First-principles data

monoclinic HfZnIn2N4 (space group Pm); r2SCAN; mean distance from the Hf site to its 4 nearest neighbours: 2.067 Å